α-cristobalite SiO2(101) with 4.9 single silanols per nm², band of the O-H stretch of hydrogen-bonded OH bonded to Si (one mode per cell) at the reacting site after the step O-HfCl3* + H2O → O-HfCl2(OH)* + HCl (earlier: HfCl4 binds at O-H and loses Cl as HCl), 1.6 nm² cell by rev-vdW-DF2 (remark: not checked against measurements; the product may have lower forms) => IR band intensity per simulation cell (electric field along the surface normal) 260 km/mol
(110)-oriented silicon with hydrogen surface termination outside the reaction site, band of the bend of H bonded to two Si (one mode per cell) at the reacting site after the step SiH2CH3* → SiH* + CH4(g) (at two bonded surface atoms (Si-SiH2CH3 and Si-H)), lateral cell size 1.3 nm² by DFT-PBEsol (remark: not checked against measurements; the product may have lower forms; rough, from few k-points) => absolute IR intensity A per cell (E ∥ surface, both directions summed) 1000 km/mol